{"compound": "Ag7AuSn", "space_group": "#44", "method": "SCAN", "remark": "doubtful: it includes the strain energy of another functional's geometry", "mixing energy relative to Au8Sn and Ag8Sn in the I4/mmm structure [meV per atom]": -28.04}